Within PBEsol, the aluminum indium arsenide AlIn5As6 (No. 8) (+2% uniaxial strain along [010]) is found to have a lattice constant a of 7.299 Å, a lattice constant b of 13.00 Å, a lattice constant c of 7.307 Å, a density of 5.317 g/cm³, a mean distance to the nearest neighbour of 2.562 Å and a shortest distance from In to its first shell of neighbours of 2.612 Å.